With HSE06 with independent particles, we obtain for MgMnPF (space group No. 129) a HSE06 high-frequency dielectric constant in the independent-particle approximation of 7.84 and an optical absorption coefficient at 248 nm (HSE06 bands) of 73.91 per μm.

With HSE06, we obtain for Pb2TiO4 (space group Pnma) (remark: without LO-TO splitting) a highest optical phonon frequency at Γ of 752 cm^-1.